DFT results

According to PET-OMAD-S (machine-learned potential), tetragonal Hg₃Zn₄Te₇ (mercury zinc telluride) (I4̄m2, #119) has a lowest zone-centre optic mode frequency (negative when imaginary) of 20.56 cm-1, an average κL at 300 K of 1.508 W/(m K), a κ_lat ⊥ c at 300 K of 1.770 W/(m K) and an isotopically pure lattice thermal conductivity κ_pure at 300 K, averaged over x, y and z of 1.520 W/(m K). At the DFT-PBEsol level, rhombohedral ScBi₃S₆ (scandium bismuth sulfide) (R3̄, #148) shows a heat of formation of -0.75 eV per atom.